| crystal | symmetry | case | functional | remark | result |
|---|---|---|---|---|---|
| Sn5CdO6 | Pm | - | LDA | doubtful: it includes the strain energy of another functional's geometry | ΔHf -1.4 eV per atom |
| SnGe5N8 | I-4 | - | PBE | - | ΔHf 0.1 eV per atom |
| indium(II) selenide (InSe) | - | sheet, strained -0.5% along both in-plane axes | r2SCAN+D4 | - | ionization potential (IP) 6.3 eV |
| PbGe5C2 | P3m1 | pressurized to 0.5 GPa | r²SCAN | - | density of states N(E) averaged over approximately EF ± 0.4 eV 0.169 states/eV per atom |
| GaAlPSb | R3m | - | RPBE | - | calculated bandgap 0.0 eV |
| Fe2AsCl | - | sheet, +0.8% uniaxial strain along a shortest lattice vector | PBE | doubtful | work function φ 5.1 eV |
| ilmenite-type MnSnO3 | R-3 | -3% biaxial strain in the (0001) plane | HSE06 | - | calculated bandgap 2.3 eV |
| Nb2CN | P4/mmm | +1% biaxial strain in the (001) plane, other dimensions held | LDA | - | density of states N(E) averaged over approximately EF ± 0.2 eV 0.454 states/eV per atom; ⟨vF⟩ 7.737 10⁵ m/s |